Formula & Space group & System & Functional & Result \\
\hline
Sr6GaN5 & P63/mcm & temperature: 300 & Boltzmann equation in PET-MAD, on a structure that the potential relaxed and DFT didn't & mean phonon thermal conductivity κ_ph at 300 K from the Peierls-Boltzmann equation with a learned interatomic potential 3.23 W/mK; lattice thermal conductivity (LTC) along the highest-LTC direction, MLFF-based BTE, 300 K 3.44 W/mK; LTC in the most thermally resistive direction at 300 K from the phonon Boltzmann equation with MLIP force constants 3.12 W/mK; ratio of κ_L along the most conductive direction to that along the least conductive at 300 K (Boltzmann transport, ML interatomic potential) 1.10; isotropic average of κ_l at 300 K in the absence of isotopic disorder (MLFF-based Boltzmann transport calculation) 3.27 W/mK; average phonon linewidth-to-frequency ratio at 300 K from the Boltzmann transport equation with a machine-learned interatomic potential 2.93 % \\
Cu₂SSiTe₃Zn & Cm & - & r²SCAN & κ_ph,a (300 K, r2SCAN BTE) 6.06 W/mK; phonon thermal conductivity along b at 300 K from r²SCAN Boltzmann transport calculations 6.51 W/mK; c-axis κ_lat at 300 K from first-principles Boltzmann transport (r²SCAN) 5.89 W/mK; r2SCAN BTE mean free path Λ_50 at 50% thermal conductivity accumulation at 300 K 113.1 nm; lattice contribution to the thermal conductivity at 300 K (directional average, single isotope per element, r2SCAN + BTE) 6.17 W/mK; fractional four-phonon contribution to the inverse lifetime of heat-carrying phonons at 300 K from Boltzmann transport theory at the r2SCAN level 11.7 % \\
zircon-type yttrium arsenate & I4₁/amd & - & r²SCAN & LTC in the direction of easiest heat flow at 300 K from the phonon Boltzmann equation at the r2SCAN level 17.95 W/mK \\
CdMg₂Te₃ & Cc & - & an independent-particle absorption spectrum (r2SCAN, shifted to G0W0's gap) & theoretical absorption onset offset E_onset − E_g 0.03 eV; birefringence (λ = 589 nm) 0.009; index of refraction at 589 nm 2.43 \\
Pt2Bi3Sb & Pm & - & r2SCAN+rVV10 & crystallographic density D_x 12.26 g/cm^3; cohesive energy per atom 4.10 eV atom⁻¹; density of states at the Fermi level 0.371 per eV per atom \\
AlCa₂Si₃ & Imm2 & - & r²SCAN & ΔE_f -0.42 eV atom⁻¹ \\
full-Heusler AuBiSr₂ & - & - & r²SCAN & r2SCAN electron-phonon coupling constant λ at a doping of 0.1 electrons per atom 0.56; logarithmic average phonon frequency ω_log at a doping of 0.1 electrons per atom in r2SCAN 6.1 meV; anisotropic T_c at a doping of 0.1 electrons per atom (r2SCAN) 1.3 K; SC transition temperature (r2SCAN, electron-doped, 0.1 e⁻/atom) 1.2 K \\
Cu₄HfSe₄ & P-43m & - & r²SCAN & crystallographic density D_x 6.69 g/cm^3; ΔE vs. competing phases 53 meV per atom; cohesive energy per atom 4.13 eV atom⁻¹ \\